compound	theory	C-F bond distance to the departing ligand in the reactant complex [Å]	total Wiberg-Mayer bond order to the leaving ligand	inverse compliance constant of the breaking bond [N/m]	Bader fragment charge of the leaving ligand before dissociation [e]	electronic dissociation energy to unrelaxed fragments [kJ mol⁻¹]
gas-phase reaction CF4 → CF3 + F	PBE0-D3(BJ)	1.318	0.92	609	-0.65	537
gas-phase reaction CF2 → CF + F	PBE0-D3(BJ)	1.296	1.15	601	-0.68	518